Within r2SCAN, for the best-conducting or the mean polarisation, monoclinic HfZrSe3 in No. 12 is found to have an Epl of the lowest plasmon mode (best-conducting or average polarization) of 19.79 eV.